Computed values

Calculations on LiCaBO3 [P63/m] (ion: Li, by: vacancy, directions: 1) with r2SCAN (on a learned potential's structures, which DFT didn't relax again where its forces were small, with any size correction from that potential's own relaxations) yield a migration barrier for Li by vacancies of 1.46 eV.